First-principles data

Q: What does r²SCAN+rVV10 give for LaGeCl (space group R-3m, rhombohedral)?
A: The net magnetic moment is 0.00 μB/atom.

Q: What does r²SCAN+rVV10 give for CaAu2O4 (space group I41/a, tetragonal)?
A: The net magnetic moment is 0.00 μB/atom.

Q: What does r2SCAN give for VNiPt7 (space group P312)?
A: The net magnetic moment is 0.06 μB/atom.

Task: estimate the r2SCAN result for InVO4-III.
Answer: net magnetic moment 0.00 μB/atom

Task: estimate the PBEsol result for Cs2ZnO2 (space group Ibam, orthorhombic).
Answer: net magnetic moment 0.00 μB/atom

Task: estimate the r²SCAN+rVV10 result for BiRhTe (space group Pc, monoclinic).
Answer: net magnetic moment 0.00 μB/atom

Q: What does r2SCAN give for ZnAl8As9 (space group I-4m2)?
A: The net magnetic moment is 0.00 μB/atom.

Task: estimate the r2SCAN result for Rh2BeSi (space group P4/mmm).
Answer: net magnetic moment 0.00 μB/atom

Task: estimate the r2SCAN result for Pd4As3Te2 (space group R3m, rhombohedral).
Answer: net magnetic moment 0.00 μB/atom

Task: estimate the r2SCAN result for Ba3GeO5 (space group I4/mcm).
Answer: net magnetic moment 0.00 μB/atom

Q: What does r2SCAN give for Ti3Nb2Ge3 (space group Cm, monoclinic)?
A: The net magnetic moment is 0.00 μB/atom.

Q: What does r2SCAN give for BaPd4Cd (space group Cmmm)?
A: The net magnetic moment is 0.00 μB/atom.